First-principles data

crystal & symmetry & case & functional & remark & result \\
\hline
CaCoNi3O8 & R-3m & - & WC & - & density of electronic states g(E) within roughly 0.4 eV on either side of the Fermi level 0.562 states/eV per atom; spin polarization near the Fermi level 37.95 %; max. atomic spin moment ms 0.239 μ_B \\
In2SbAs & P-6m2 & at 4 GPa & r2SCAN meta-GGA & - & density of electronic states g(E) within roughly 0.4 eV on either side of the Fermi level 0.387 states/eV per atom \\
BMn2 & Fddd & +1.5% biaxial strain in the (100) plane & DFT (PBEsol) & - & density of electronic states g(E) within roughly 0.4 eV on either side of the Fermi level 1.036 states/eV per atom; strain energy per atom 8.126 meV/atom; mean in-plane stress σ∥ (positive = tensile) 9.851 GPa \\
MoN2Ta3 & P3m1 & - & GAM & - & density of electronic states g(E) within roughly 0.4 eV on either side of the Fermi level 0.539 states/eV per atom \\
BaCr2GaO8 & P-3 & spins ferromagnetic & r2SCAN meta-GGA & - & density of electronic states g(E) within roughly 0.4 eV on either side of the Fermi level 0.416 states/eV per atom; spin polarization near the Fermi level 98.76 %; max. atomic spin moment ms 0.545 μ_B \\
Bi2SbSc6Te3 & C2/m & - & MS1 & - & density of electronic states g(E) within roughly 0.4 eV on either side of the Fermi level 0.538 states/eV per atom \\
Al3AsP6Sb4 & R3m & - & r2SCAN meta-GGA & - & density of electronic states g(E) within roughly 0.4 eV on either side of the Fermi level 0.259 states/eV per atom \\
CrN6Ti5 & C2/m & - & vdW-DF2 & not the ground state & density of electronic states g(E) within roughly 0.4 eV on either side of the Fermi level 0.500 states/eV per atom; spin polarization near the Fermi level 9.51 %; max. atomic spin moment ms 1.967 μ_B \\
Rh6PdCu & C2/m & C2/m order with 50% unlike pairs & OFR2 & doubtful: the average over energy may be far from the value at the Fermi level itself, and can even change the other way & density of electronic states g(E) within roughly 0.4 eV on either side of the Fermi level 1.363 states/eV per atom \\
Se6SnTe2Zr3 & P1 & at 3 GPa & r2SCAN+D3(BJ) & - & density of electronic states g(E) within roughly 0.4 eV on either side of the Fermi level 0.196 states/eV per atom \\
C6Ti5V & C2/m & on the lattice of Hf5VC6 & r2SCAN meta-GGA & - & density of electronic states g(E) within roughly 0.4 eV on either side of the Fermi level 0.303 states/eV per atom \\
Nb6Pt7 & R-3m & - & HSE06 hybrid DFT & - & density of electronic states g(E) within roughly 0.4 eV on either side of the Fermi level 0.676 states/eV per atom \\